DFT results

Si(100)-(2×1), with one Cl on each dimer atom, etch step (*Si)2SiCl2 + HCl(g) → (*Si)SiCl3 + *SiH (HCl breaking the Si-Si back bond; once the site has reacted with 1 HCl), 1.18 nm² cell | r2SCAN+rVV10 (remark: includes the strain of a crowded layer) | ZPVE correction to the activation barrier from the adsorbed state: -0.04 eV | ΔZPE‡ (separated reactants → TS): -0.02 eV | ΔZPE_ads (before reaction): 0.02 eV | zero-point vibrational energy correction to the reaction energy, separated reactants to product: 0.08 eV